Simulation summary

compound  space group  case  observed  method  bulk modulus K [GPa]
TaPt3  Pmmn, orthorhombic  -  -  hybrid DFT (HSE06)  289
HgInPS  R3m, rhombohedral  -  -  DFT (PBEsol)  63
HfNbCPb  P-3m1, trigonal  -  -  PET-OMAD-S (machine-learned potential)  131
ZnHg3STe3  Pmm2, orthorhombic  -  -  PET-OMAD-S (machine-learned potential)  45
MoPd9Au2  I4/mmm  -  -  MACE-MPA-0 (machine-learned potential)  164
Mg4Pt2PdIn  R-3m, rhombohedral  fixed Mg4Pt2PdAg cell  -  DFT (PBEsol)  123
Mn3S2Te  P6_3mc, hexagonal  -  -  SevenNet-l3i5 (machine-learned potential)  44
CBrN  R3m, rhombohedral  fixed CIN cell  -  HSE06+D3  2
CeNi3B2  P6/mmm, hexagonal  -  -  PET-OMat-S (machine-learned potential)  169
KVBr6  F-43m, cubic  -  -  DFT (PBEsol)  11
RhRu5  Cmmm, orthorhombic  -  -  DFT (r2SCAN)  325
Sr4Sb2S  I4/mmm  -  -  vdW-DF2  32
Ti5WRu4  P4/mmm, tetragonal  fixed V5WRu4 cell  -  DFT (r2SCAN)  308
Pb7S3SeTe3  R3m  -  -  SevenNet-0 (machine-learned potential)  42
Ba2Zn2In  C2/c, monoclinic  -  -  DFT (r2SCAN)  29
Ca3HgO  Pm-3m, cubic  fixed Ca3ZnO cell  -  PET-OMat-S (machine-learned potential)  53
VCr7  I4/mmm, tetragonal  at 6 GPa  -  hybrid DFT (HSE06)  311
Au3Ge  Imm2  -  -  DFT (r2SCAN)  94
Ru2CuAl4  I4/mmm, tetragonal  -  -  PET-OMat-S (machine-learned potential)  130
Fe4GaAl5  P4/mmm, tetragonal  ferromagnetic configuration  -  DFT (PBEsol)  148
AgCu8  C2/m, monoclinic  -  -  EAM (force field)  114
In6PAs5  R3  -  -  PET-MAD-S 1.6 (machine-learned potential)  58
HgZn4S3Se2  Imm2, orthorhombic  -  -  DFT (r2SCAN)  69
Sn3Se2Te  P-3m1, trigonal  fixed Ge3Se2Te cell  -  rev-vdW-DF2  91
Ta2P  I4/mcm  -  -  PET-MAD-S 1.6 (machine-learned potential)  195
wurtzite cadmium(II) telluride  P6_3mc, hexagonal  -  CdTe (cubic, F-43m): bulk modulus 42.4 GPa (298 K)  DFT (PBEsol)  42
Zr2TaVGe2  Immm, orthorhombic  -  -  DFT (r2SCAN)  158
SrMg5Ga2  Immm, orthorhombic  -  -  PET-OMAD-S (machine-learned potential)  37
Ta3W4  I4/mmm  -  -  PET-OMat-S (machine-learned potential)  245
HfPdPb  F-43m, cubic  -  -  MACE-MPA-0 (machine-learned potential)  106
Pt2ZnIn2  P-3m1, trigonal  at 8 GPa  -  PET-MAD-S 1.6 (machine-learned potential)  166
FeCoPd6  P4/mmm  -  -  EAM (force field)  200